PbCuP2O7 (P21/c, no. 14) by r2SCAN+U -> mean Bader basin volume (Pb) 20.7 Å³, mean Bader basin volume (Cu) 10.2 Å³, mean Bader basin volume (P) 2.8 Å³, mean Bader basin volume (O) 14.7 Å³
BaSr11Al4O16F4 (P422) by r²SCAN -> mean Bader basin volume (Ba) 22.4 Å³, mean Bader basin volume (Sr) 15.9 Å³, mean Bader basin volume (Al) 3.5 Å³, mean Bader basin volume (O) 15.8 Å³, mean Bader basin volume (F) 12.8 Å³
Rh6IrPt5 (Immm, no. 71) by r²SCAN -> mean Bader basin volume (Rh) 13.4 Å³, mean Bader basin volume (Ir) 15.0 Å³, mean Bader basin volume (Pt) 15.5 Å³
CaBiO2Br (P21/m, no. 11) by r²SCAN -> mean Bader basin volume (Ca) 12.9 Å³, mean Bader basin volume (Bi) 23.0 Å³, mean Bader basin volume (O) 15.3 Å³, mean Bader basin volume (Br) 38.8 Å³
alpha-RbN3 by r²SCAN -> mean Bader basin volume (Rb) 26.5 Å³, mean Bader basin volume (N) 16.0 Å³
AgPdPtO4 (Imma, no. 74) by r²SCAN -> mean Bader basin volume (Ag) 19.9 Å³, mean Bader basin volume (Pd) 13.7 Å³, mean Bader basin volume (Pt) 13.0 Å³, mean Bader basin volume (O) 10.9 Å³
VCr2Ge (Ama2) by r²SCAN -> mean Bader basin volume (V) 10.5 Å³, mean Bader basin volume (Cr) 11.7 Å³, mean Bader basin volume (Ge) 16.6 Å³
Mo(S2O5)(SO4) (Cc, no. 9) by r2SCAN+U -> mean Bader basin volume (Mo) 10.8 Å³, mean Bader basin volume (S) 10.3 Å³, mean Bader basin volume (O) 15.6 Å³
ZrMnSi (P-62m, no. 189) by r²SCAN -> mean Bader basin volume (Zr) 14.4 Å³, mean Bader basin volume (Mn) 14.0 Å³, mean Bader basin volume (Si) 20.4 Å³
LaZn (Pnma, no. 62) by r²SCAN -> mean Bader basin volume (La) 28.3 Å³, mean Bader basin volume (Zn) 26.0 Å³
SnGe2Se3 (P21/m, no. 11) by r2SCAN+rVV10 -> mean Bader basin volume (Sn) 23.4 Å³, mean Bader basin volume (Ge) 19.7 Å³, mean Bader basin volume (Se) 28.0 Å³
AlSe (C2/m, no. 12) by r2SCAN+rVV10 -> mean Bader basin volume (Al) 10.2 Å³, mean Bader basin volume (Se) 38.5 Å³
Ti2CrGe2 (P4/mbm, no. 127) by r²SCAN -> mean Bader basin volume (Ti) 11.2 Å³, mean Bader basin volume (Cr) 14.6 Å³, mean Bader basin volume (Ge) 20.3 Å³
AgVO3 (P21/m, no. 11) by r²SCAN -> mean Bader basin volume (Ag) 22.9 Å³, mean Bader basin volume (V) 7.2 Å³, mean Bader basin volume (O) 15.4 Å³
Cs4U(SCN)8 (P4/n) by r2SCAN+rVV10 -> mean Bader basin volume (Cs) 38.5 Å³, mean Bader basin volume (U) 16.5 Å³, mean Bader basin volume (C) 11.4 Å³, mean Bader basin volume (N) 18.2 Å³, mean Bader basin volume (S) 32.7 Å³
NbAl12 (Im-3, no. 204) by r²SCAN -> mean Bader basin volume (Nb) 22.6 Å³, mean Bader basin volume (Al) 16.6 Å³
BaLa2Rh9 (R-3m, no. 166) by r²SCAN -> mean Bader basin volume (Ba) 21.2 Å³, mean Bader basin volume (La) 19.9 Å³, mean Bader basin volume (Rh) 17.7 Å³
YScRh (Pnma, no. 62) by r²SCAN -> mean Bader basin volume (Y) 17.5 Å³, mean Bader basin volume (Sc) 12.9 Å³, mean Bader basin volume (Rh) 36.0 Å³
Sr2Zn3Al2 (C2/m) by r²SCAN -> mean Bader basin volume (Sr) 20.9 Å³, mean Bader basin volume (Zn) 25.0 Å³, mean Bader basin volume (Al) 21.7 Å³
NbVCrFe (F-43m) by r²SCAN -> mean Bader basin volume (Nb) 15.2 Å³, mean Bader basin volume (V) 11.5 Å³, mean Bader basin volume (Cr) 14.1 Å³, mean Bader basin volume (Fe) 14.8 Å³
BaCu6As4 (I4/mmm, no. 139) by r²SCAN -> mean Bader basin volume (Ba) 26.2 Å³, mean Bader basin volume (Cu) 13.6 Å³, mean Bader basin volume (As) 22.3 Å³
Ir2B (Fdd2, no. 43) by r²SCAN -> mean Bader basin volume (Ir) 15.4 Å³, mean Bader basin volume (B) 5.8 Å³
Cu6Zn5Al (Cmmm, no. 65) by r²SCAN -> mean Bader basin volume (Cu) 13.5 Å³, mean Bader basin volume (Zn) 12.2 Å³, mean Bader basin volume (Al) 7.9 Å³
Na2SeS3 (P21/c, no. 14) by r²SCAN -> mean Bader basin volume (Na) 9.6 Å³, mean Bader basin volume (Se) 21.6 Å³, mean Bader basin volume (S) 34.6 Å³